First-principles data

When the reaction MoO2Cl2 → MoO2Cl* + Cl* at a full inhibitor layer of acetylacetone (enol) (bound by Hacac → C5H7O2* + ½ H2; 2.5 per nm²), less one molecule per cell, on bare Ru(0001) slab (1.57 nm² cell, gas at 10 Pa) is calculated with transition-state theory on optB88-vdW//r2SCAN+rVV10 (remark: not checked against measurements; an upper limit; with estimated vibrations), the log10 of the net rate per site in s⁻¹, ignoring competing reactions (250 °C) is 4.2, the log10 of the net rate per site in s⁻¹, ignoring competing reactions (400 °C) is 4.2 and the log10 of the net rate per site in s⁻¹, ignoring competing reactions (550 °C) is 4.0. When the reaction O-[C3H9Si]* + HfCp(NMe2)3 → O-Hf(C5H5)(NMe2)2* + [C3H9Si]NMe2 (HfCp(NMe2)3 = (cyclopentadienyl)tris(dimethylamido)hafnium) at a full inhibitor layer of (dimethylamino)trimethylsilane (bound by SiMe3(NMe2) + H* → SiC3H9* + C2H7N; 2.8 per nm²) on amorphous SiO<sub>2</sub> with 4.1 OH/nm² (1.45 nm² cell, gas at 10 Pa) is calculated with transition-state theory on HSE06-D3(BJ)//r2SCAN+rVV10 (remark: not checked against measurements; an unconfirmed saddle; one patch of a glass that a learned potential made; the slab has a lower form; with estimated vibrations), the log10 of the net rate per site in s⁻¹, ignoring competing reactions (150 °C) is -32.5, the log10 of the net rate per site in s⁻¹, ignoring competing reactions (250 °C) is -27.2 and the log10 of the net rate per site in s⁻¹, ignoring competing reactions (350 °C) is -23.6. We ran transition-state theory on optB88-vdW//r2SCAN+rVV10 on the reaction O-H* + HfCpCl3 → O-Hf(C5H5)Cl2* + HCl (HfCpCl3 = trichloro(cyclopentadienyl)hafnium) at a full inhibitor layer of bis(dimethylamino)dimethylsilane (bound by SiMe2(NMe2)2 + H* → SiC4H12N* + C2H7N; 1.7 per nm²), less one molecule per cell, on amorphous HfO2 with 6.7 OH per nm² (1.19 nm² cell, gas at 10 Pa) (remark: not checked against measurements; from a constrained structure, not a true saddle; one patch of a glass that a learned potential made; the separated products may be too high; with estimated vibrations) and found that its log10 of the net rate per site in s⁻¹, ignoring competing reactions (150 °C) is 4.1, its log10 of the net rate per site in s⁻¹, ignoring competing reactions (250 °C) is 4.1 and its log10 of the net rate per site in s⁻¹, ignoring competing reactions (350 °C) is 3.9. When the reaction N-H* + HfCp(NMe2)3 → N-Hf(C5H5)(NMe2)2* + HNMe2 (HfCp(NMe2)3 = (cyclopentadienyl)tris(dimethylamido)hafnium) at a full inhibitor layer of 1,2,4-triazole (bound by triazole + NH2* → C2H2N3* + NH3; 3.4 per nm²), less one molecule per cell, on amorphous Si3N4 with 4.3 NH2 and 4.3 NH per nm² (1.16 nm² cell, gas at 10 Pa) is calculated with transition-state theory on ωB97M-V//r2SCAN+rVV10 (remark: not checked against measurements; a lower path may exist; an unconfirmed saddle; its edge-sharing tetrahedra may be unusually reactive; one patch of a glass that a learned potential made; the slab has a lower form; with estimated vibrations), the log10 of the net rate per site in s⁻¹, ignoring competing reactions (150 °C) is -7.5, the log10 of the net rate per site in s⁻¹, ignoring competing reactions (250 °C) is -7.1 and the log10 of the net rate per site in s⁻¹, ignoring competing reactions (350 °C) is -6.9. We ran transition-state theory on rev-vdW-DF2//r2SCAN+rVV10 on the reaction C2H3O2* → CH3* + CO2 at a full inhibitor layer of acetic acid (bound by AcOH → C2H3O2* + ½ H2; 7.4 per nm²) on bare W(110) slab (1.48 nm² cell) (remark: r2SCAN+rVV10 missed its lab check on layers' densities and losses; a higher saddle may lie on the way; faster ways of decomposing weren't searched; the loss may only thin the layer; with estimated vibrations) and found that its log10 of the net rate per site in s⁻¹, ignoring competing reactions (150 °C) is -24.5, its log10 of the net rate per site in s⁻¹, ignoring competing reactions (250 °C) is -17.3, its log10 of the net rate per site in s⁻¹, ignoring competing reactions (350 °C) is -12.4 and its log10 of the net rate per site in s⁻¹, ignoring competing reactions (450 °C) is -8.8. We ran transition-state theory on optB88-vdW//r2SCAN+rVV10 on the reaction [C2H5O]* + MoCl5 → Cl* + [C2H5O]MoCl4 at a full inhibitor layer of ethanol (bound by EtOH + OH* → C2H5O* + H2O; 3.4 per nm²), less one molecule per cell, on amorphous MoO<sub>3</sub> surface bearing 4.1 OH groups per square nanometer, a model of the native oxide on Mo metal (1.46 nm² cell, gas at 10 Pa) (remark: not checked against measurements; in the adsorbed product the ligand only bridges to the surface; one patch of a glass that a learned potential made; with estimated vibrations) and found that its log10 of the net rate per site in s⁻¹, ignoring competing reactions (250 °C) is 4.0, its log10 of the net rate per site in s⁻¹, ignoring competing reactions (400 °C) is 3.5 and its log10 of the net rate per site in s⁻¹, ignoring competing reactions (550 °C) is 2.7. When the reaction Si(nPr)(OMe)3 → Si(nPr)(OMe)2* + OMe* (Si(nPr)(OMe)3 = trimethoxy(propyl)silane) on hydroxylated m-ZrO<sub>2</sub>(-111) surface (4.5 bridging OH/nm²) (1.33 nm² cell, gas at 10 Pa) is calculated with transition-state theory on r2SCAN+rVV10 (remark: this method missed its lab check on sticking probabilities; includes a rearrangement of the surface; the product can fall back, so it assumes a further step that takes 1 s; with estimated vibrations), the log10 of the net rate per site in s⁻¹, ignoring competing reactions (150 °C) is -4.6, the log10 of the net rate per site in s⁻¹, ignoring competing reactions (250 °C) is -3.7, the log10 of the net rate per site in s⁻¹, ignoring competing reactions (350 °C) is -5.1 and the log10 of the net rate per site in s⁻¹, ignoring competing reactions (450 °C) is -7.1. When the reaction HfCp(NMe2)3 → Hf(C5H5)(NMe2)2* + NMe2* (HfCp(NMe2)3 = (cyclopentadienyl)tris(dimethylamido)hafnium) at a full inhibitor layer of 1-hexyne (bound by BuCCH → C6H9* + ½ H2; 6.1 per nm²), less one molecule per cell, on bare Cu(111) (1.48 nm² cell, gas at 10 Pa) is calculated with transition-state theory on optB88-vdW//r2SCAN+rVV10 (remark: not checked against measurements; a surface atom is drawn up, over an unknown barrier; from a constrained structure, not a true saddle; the final products' energy is unknown; with estimated vibrations), the log10 of the net rate per site in s⁻¹, ignoring competing reactions (150 °C) is -48.0, the log10 of the net rate per site in s⁻¹, ignoring competing reactions (250 °C) is -39.9 and the log10 of the net rate per site in s⁻¹, ignoring competing reactions (350 °C) is -34.4. We ran transition-state theory on rev-vdW-DF2//r2SCAN+rVV10 on the reaction RuCp2 → C10H9Ru* + H* (by C-H scission, on the surface's metal atoms; RuCp2 = bis(cyclopentadienyl)ruthenium) at a full inhibitor layer of 3-hexyne (bound by hexyne → C6H9* + ½ H2; 2.8 per nm²) on clean (100) surface of TiN (1.78 nm² cell, gas at 10 Pa) (remark: not checked against measurements; a higher saddle may lie on the way; an unconfirmed saddle; assumes that the H is carried off; its electronic state is in doubt; with estimated vibrations) and found that its log10 of the net rate per site in s⁻¹, ignoring competing reactions (150 °C) is -27.7, its log10 of the net rate per site in s⁻¹, ignoring competing reactions (250 °C) is -22.3 and its log10 of the net rate per site in s⁻¹, ignoring competing reactions (350 °C) is -18.7. We ran transition-state theory on optB88-vdW//r2SCAN+rVV10 on the reaction Hf(NMe2)4 → C8H23HfN4* + H* (by C-H scission; Hf(NMe2)4 = tetrakis(dimethylamido)hafnium) at a full inhibitor layer of 3-hexyne (bound by hexyne → C6H9* + ½ H2; 3.3 per nm²) on bare Mo(110) slab (1.54 nm² cell, gas at 10 Pa) (remark: not checked against measurements; a product has no bond to the surface, and might desorb; assumes that the H is carried off; with estimated vibrations) and found that its log10 of the net rate per site in s⁻¹, ignoring competing reactions (150 °C) is -23.8, its log10 of the net rate per site in s⁻¹, ignoring competing reactions (250 °C) is -20.4 and its log10 of the net rate per site in s⁻¹, ignoring competing reactions (350 °C) is -18.1. We ran transition-state theory on rev-vdW-DF2//r2SCAN+rVV10 on the reaction O-H* + MoCl5 → O-MoCl4* + HCl at a full inhibitor layer of (dimethylamino)trimethylsilane (bound by SiMe3(NMe2) + H* → SiC3H9* + C2H7N; 2.7 per nm²), less one molecule per cell, on amorphous Al2O3 with 7.2 OH per nm² (1.11 nm² cell, gas at 10 Pa) (remark: not checked against measurements; one patch of a glass that a learned potential made; the slab has a lower form; with estimated vibrations) and found that its log10 of the net rate per site in s⁻¹, ignoring competing reactions (250 °C) is 4.1, its log10 of the net rate per site in s⁻¹, ignoring competing reactions (400 °C) is 4.1 and its log10 of the net rate per site in s⁻¹, ignoring competing reactions (550 °C) is 4.0. When the reaction O-[C6H11]* + MoO2Cl2 → O-MoOCl2(O[C6H11])* at a full inhibitor layer of 3-hexyne (bound by hexyne + H* → C6H11*; 2.7 per nm²), less one molecule per cell, on amorphous TiO<sub>2</sub> with 4.1 OH/nm² (1.46 nm² cell, gas at 10 Pa) is calculated with transition-state theory on rev-vdW-DF2//r2SCAN+rVV10 (remark: not checked against measurements; its electronic state is in doubt; one patch of a glass that a learned potential made; the product can fall back, so it assumes a further step that takes 1 s; with estimated vibrations), the log10 of the net rate per site in s⁻¹, ignoring competing reactions (250 °C) is -9.0, the log10 of the net rate per site in s⁻¹, ignoring competing reactions (400 °C) is -7.4 and the log10 of the net rate per site in s⁻¹, ignoring competing reactions (550 °C) is -8.2. We ran transition-state theory on r2SCAN+rVV10 on the reaction O-H* + Ru(cymene)(chd) → O-Ru(cymene)(chd·H)* (Ru(cymene)(chd) = (1,3-cyclohexadiene)(p-cymene)ruthenium) on Cu2O(100) with 5.6 bridging OH per nm² (a model of copper's native oxide) (1.43 nm² cell, gas at 10 Pa) (remark: this method missed its lab check on sticking probabilities; a lower path may exist; crowded by its periodic images; the product can fall back, so it assumes a further step that takes 1 s) and found that its log10 of the net rate per site in s⁻¹, ignoring competing reactions (150 °C) is -10.2, its log10 of the net rate per site in s⁻¹, ignoring competing reactions (250 °C) is -11.0, its log10 of the net rate per site in s⁻¹, ignoring competing reactions (350 °C) is -11.9 and its log10 of the net rate per site in s⁻¹, ignoring competing reactions (450 °C) is -12.5.